Calculated properties

Calculations on K2PtIBr3 (Amm2) with MACE-MPA-0+D3(BJ) (machine-learned potential) yield an enthalpy of formation of -1.30 eV per atom.
With r²SCAN, we obtain for orthorhombic GaInAs2 (Pmc2_1) an enthalpy of formation of -0.40 eV per atom.
Calculations on CsCdInP2 (C2/m) with PBEsol+D3 (remark: doubtful: it includes the strain energy of another functional's geometry) yield an enthalpy of formation of -0.29 eV per atom.
Calculations on rhombohedral Ca2LaN2 (R-3m) with PET-OMAD-S (machine-learned potential) yield an enthalpy of formation of -0.95 eV per atom.